DFT results

Task: estimate the r2SCAN meta-GGA result for VB3 [R-3m].
Answer: ΔH_f -0.42 eV atom⁻¹